When a thin (11-20)-oriented layer of MgAl₂Si₂ (about 8 Å thick (on the ordered crystal's own axes), with Tl for the outermost Al) is calculated with DFT (PBE) (remark: doubtful), the work function φ is 3.89 eV.
When Sc₃In₂AlN₆ (C2/m) is calculated with revPBE, the calculated bandgap energy is 1.18 eV.
When Bi incorporated on the Sn sublattice (Bi_{Sn}) in SnSi₄C₅ (P3m1) (1 in 4) is calculated with DFT (PBE) (remark: doubtful: it includes the strain energy of another functional's geometry), the substitutional energy is 2.93 eV.
We ran DFT (LDA) on the (11-20) surface plane of ilmenite-type ZnGeO₃ (R-3) (5.0 Å film) (remark: doubtful: it includes the strain energy of another functional's geometry) and found that its surface energy is 1.48 J/m2.